HfZrAl [P63/mmc] by PBEsol => bulk modulus B_0 114 GPa
HgMg2Se6Zn3 [P3m1, No. 156] by PBEsol => bulk modulus B_0 55 GPa
BaSr3Sb2O [I4mm] by PBEsol => bulk modulus B_0 40 GPa
CdKLiO2 [P3m1, No. 156] by PET-MAD-S 1.6 (machine-learned potential) => bulk modulus B_0 64 GPa
PdSiZr [P-6m2, No. 187] by HSE06 => bulk modulus B_0 165 GPa
KBa2BiO5 [Immm] by PBEsol => bulk modulus B_0 75 GPa
Ag2GaInS4 [I-4, No. 82] by r²SCAN => bulk modulus B_0 64 GPa
In2IrMg4Ni [P-6m2, No. 187] by PBEsol => bulk modulus B_0 82 GPa